Calculated properties

| formula | symmetry | system | functional | remark | binding energy of an extra hydrogen atom to the host lattice [eV] | excess volume of the cell with one added H atom over the pristine cell [Å^3] | change in total cell magnetisation on addition of one hydrogen atom [μ_B] |
|---|---|---|---|---|---|---|---|
| Re2LuBC | Cmcm | H interstitial | r²SCAN | - | -0.94 | 2.0 | 0.00 |
| NdPt2Ge2 | P4/nmm | interstitial H | r²SCAN | 4f moments left out | -0.31 | 2.6 | 0.00 |
| Ga22Pt4Ir7Li11 | C2/m | H interstitial | BEEF-vdW | - | -0.80 | 6.1 | 0.00 |
| LuMg3 | P4/nmm | interstitial H | r²SCAN | - | 1.09 | 1.9 | -1.12 |
| Ni4CaB | P6/mmm | H interstitial | r²SCAN | - | 0.51 | 2.7 | 0.00 |
| Al13Ti5Hf2 | Pmm2 | H interstitial | r²SCAN | - | 0.01 | 0.8 | 0.00 |
| Al4NiHo | Cmcm | H interstitial | r²SCAN | 4f moments left out | -0.24 | 2.1 | 0.00 |
| Al8Au4Sm | I4/mmm | H interstitial | r²SCAN | 4f moments left out | -0.27 | 11.1 | 0.00 |